Simulation summary

HSE06 predicts that Al2C (P63/mmc) (remark: without LO-TO splitting) has a maximum zone-center phonon frequency (no LO-TO splitting) of 695 1/cm. HSE06 predicts that Rb2KAu3Bi2 (R-3m) (pressurized to 2 GPa) has a theoretical Eg of 1.31 eV.